Simulation summary

compound & space group & case & functional & remark & work function Φ [eV] \\
\hline
tetragonal Fe$_2$PBr & P4mm & free-standing 2D crystal, 1 layer & PBE+D3(BJ) & doubtful & 5.48 \\
rhombohedral CuZn intermetallic & R$\bar{3}$m & (11$\bar{2}$0) facet, 3.9 Å film & r²SCAN & - & 3.98 \\
orthorhombic Ni$_2$InSb (nickel indium antimonide) & Pmn2$_1$ & (100) facet, 3.8 Å film & GGA-PBEsol & - & 4.33 \\
trigonal W$_2$Ag intermetallic & P$\bar{3}$m1 & (11$\bar{2}$0) facet, 9.3 Å film & GGA-PBE & - & 4.88 \\